DFT results

crystal & symmetry & method & mean atomic volume [Å³ per atom] \\
\hline
B1 In1 N2 & #187 & rVV10 & 15.5 \\